Calculated properties

Task: estimate the GGA-PBE result for an oxygen atom occupying a carbon lattice site (next to 2 Nb and 4 Ta) in TaNbCN (Pmm2, No. 25) (1 in 8).
Answer: D(E) averaged from about 0.4 eV below to about 0.4 eV above EF 0.442 states/eV per atom